Simulation summary

At the PBEsol level, AuNi in #166 shows a total magnetic moment per atom of 0.22 μB/atom.
According to HSE06, Gd2B3C2 in Cmmm (-0.75% uniaxial strain along [001]) has a total magnetic moment per atom of 2.06 μB/atom.
At the PBEsol level, MoFeGa in Imm2 (spins 120° spiral) shows a total magnetic moment per atom of 0.00 μB/atom.
At the r2SCAN level, HfCrCN in #14 shows a total magnetic moment per atom of 0.69 μB/atom.
At the r2SCAN level, CoAg2AuIn2 in P3m1 shows a total magnetic moment per atom of 0.31 μB/atom.
At the PBEsol level, GdO₂ in #225 shows a total magnetic moment per atom of 2.00 μB/atom.
According to vdW-DF, AuNiCr₂ in #123 has a total magnetic moment per atom of 0.00 μB/atom.
According to r2SCAN, CuSr₂F₆ in #64 (uniaxial strain ε = -0.5% along [100]) has a total magnetic moment per atom of 0.11 μB/atom.